Computed values

We ran LAK on Ge2ZrHfO6 (Pmm2) and found that its CBM effective mass is 0.51 m_e. When the potassium sodium zinc fluoride KNaZn2F6 (Fm-3m, No. 225) (+3% uniaxial strain along [001], other dimensions held) is calculated with GGA-PBE, the CBM effective mass is 0.45 m_e. When Mg2GeZnO4 (P4mm, No. 99) is calculated with GGA-PBE, the CBM effective mass is 0.42 m_e. We ran GGA-PBEsol on the cesium lead tin iodide Cs2PbSnI6 (P4/m, No. 83) (-3.6% biaxial strain in the (001) plane) and found that its CBM effective mass is 0.12 m_e. When cubic perovskite RbCdF3 (+0.75% shear strain between [001] and [110]) is calculated with GGA-PBEsol, the CBM effective mass is 0.42 m_e. When the rhodium oxide Rh2O3 (R-3c, No. 167) is calculated with GGA-PBEsol, the CBM effective mass is 2.62 m_e. When Mg2GeSiO6 (R3) is calculated with DFT-LDA, the CBM effective mass is 0.39 m_e. We ran GGA-PBE on the scandium gallium nitride ScGa2N3 (Cm, No. 8) and found that its CBM effective mass is 0.21 m_e. We ran r2SCAN meta-GGA on GeCSi2O8 (P3, No. 143) and found that its CBM effective mass is 0.78 m_e. When an isolated sheet of indium iodide InI (+1% uniaxial strain in its plane, at right angles to a shortest lattice vector, other dimensions held) is calculated with GLLB-SC (remark: doubtful), the CBM effective mass is 0.26 m_e. When zinc-blende AlP (+0.8% biaxial strain in the (001) plane) is calculated with GGA-PBE, the CBM effective mass is 0.34 m_e. We ran rev-vdW-DF2 on GeZrO3 (I4/m) (at 1.5 GPa) and found that its CBM effective mass is 0.44 m_e.